First-principles data

r²SCAN+SOC predicts that the neutral point defect V_{Y} in cubic Y2ZnAl [Fm-3m, cubic] (32-atom cell, from the pure elements) has an E_f of 2.5 eV.
r2SCAN gives a neutral Ru vacancy (next to 6 Ru and 8 Ta) in Ta2Ru3 [I4/mmm] (25-atom cell, Ru-rich) an E_f of 1.8 eV.